* YRu2AlC (yttrium ruthenium aluminum carbide) (Cmcm): DFT-r2SCAN elastic stiffness constant C11 192 GPa, elastic stiffness constant C12 128 GPa, elastic stiffness constant C13 142 GPa, elastic stiffness constant C22 288 GPa, elastic stiffness constant C23 108 GPa, elastic stiffness constant C33 239 GPa